r2SCAN gives ordered In0.125Ga0.875 (I4/mmm) (remark: doubtful: the cell and its end members may not have kept one structure) a mixing energy relative to In and Ga in the I4/mmm structure of 29.26 meV/atom.
r2SCAN-L gives ordered In0.625Ga0.375 (Fmmm) (remark: doubtful: the cell and its end members may not have kept one structure) a mixing energy relative to In and Ga in the I4/mmm structure of 29.57 meV/atom.